crystal  symmetry  system  method  calculated VBM–CBM gap [eV]
Ge4SSe2Te  Pm  -  rev-vdW-DF2  0.52
ordered Ge₀.₅Si₀.₅O₂  I4₁md, #109  -  LAK  4.16
Hf₃Zr₂CN₄  R3m, #160  -  PBEsol  0.00
HfSiC₂  P6₃mc, #186  P3m1 atomic arrangement with 50% mixed pairs  PBEsol  0.96